Computed values

Within r²SCAN, MgRuSi (space group No. 129) is found to have a ρ of 5.10 g/cm³, a signed distance to the hull of all other phases (positive above) of 11 meV/atom, an energy of cohesion of 4.73 eV atom⁻¹ and an electronic DOS g(EF) of 0.39 per eV per atom.
LiBiCr2O8 (space group P3) (no spin) was studied in r2SCAN+rVV10, where its ρ equals 3.03 g/cm³ and its energy of cohesion equals 4.61 eV atom⁻¹.
Within PBE, CoCuGa3 (space group P3m1) is found to have a ρ of 7.56 g/cm³, a signed distance to the hull of all other phases (positive above) of -5 meV/atom, an energy of cohesion of 3.50 eV atom⁻¹ and an electronic DOS g(EF) of 0.29 per eV per atom.
Within r2SCAN+rVV10, PbCu2GeS4 (space group No. 152) is found to have a ρ of 5.46 g/cm³, a signed distance to the hull of all other phases (positive above) of 34 meV/atom and an energy of cohesion of 3.91 eV atom⁻¹.
Within r²SCAN, CaTiF6 (space group No. 148) is found to have a ρ of 2.53 g/cm³ and an energy of cohesion of 5.42 eV atom⁻¹.
Within PBEsol, TaO(AsO4) (space group No. 85) is found to have a ρ of 6.40 g/cm³.
Within r²SCAN, Nd2NiPd (space group Pnma) is found to have a ρ of 8.17 g/cm³, a signed distance to the hull of all other phases (positive above) of 16 meV/atom and an electronic DOS g(EF) of 0.69 per eV per atom.
Cs2Pb2O3 (space group No. 199) was studied in r²SCAN, where its ρ equals 6.37 g/cm³, its signed distance to the hull of all other phases (positive above) equals -52 meV/atom and its energy of cohesion equals 3.61 eV atom⁻¹.